| Compound | Symmetry | System | experiment | Method | Remark | Result |
|---|---|---|---|---|---|---|
| trigonal ordered ZrSe1.2Te0.8 | P3m1, trigonal | - | - | DFT (r2SCAN) | doubtful: it includes the strain energy of another functional's geometry | formation energy from the elements -1.36 eV/atom |
| rhombohedral ordered PbS0.25Se0.75 | R-3m, rhombohedral | -1% uniaxial deformation along [11-20] | - | DFT (PBEsol) | - | strain energy per atom 0.525 meV/atom; uniaxial tensile stress (negative in compression) -0.586 GPa |
| monoclinic ordered ZrSe1.5S0.5 | Cm, monoclinic | biaxial ε∥ = +1%, (100) plane | - | HSE06@PBE | doubtful: the step to a band edge, which was taken from another method's bands, may not hold here | calculated E_gap 1.00 eV |
| trigonal Ba3O9TiZr2 | P-3m1, trigonal | - | - | SevenNet-l3i5 (machine-learned potential) | - | average volume per atom 14.6 Å³ per atom |
| PtS2 | P63mc | - | PtS2 (P-3m1): formation enthalpy -108.8 kJ/mol | DFT (r2SCAN) | doubtful: it includes the strain energy of another functional's geometry | formation energy from the elements -0.45 eV/atom |
| Y2SrTiO6 | R32 | - | - | DFT (PBEsol) | - | formation energy from the elements -3.12 eV/atom |
| orthorhombic Fe2MnNi9 | Cmmm, orthorhombic | biaxial ε∥ = -1.5%, (001) plane | - | PET-OMat-S (machine-learned potential) | - | average volume per atom 10.9 Å³ per atom |
| cubic PbTiO3 | Pm-3m | started as Pm-3m | PbTiO3 (macedonite, P4mm): formation enthalpy -1198.7 kJ/mol (298.15 K) | DFT (PBEsol) | - | formation energy from the elements -2.39 eV/atom |